Calculated properties

barium indate (P2_1/c) by PBEsol -> median optical transition energy 7.322 eV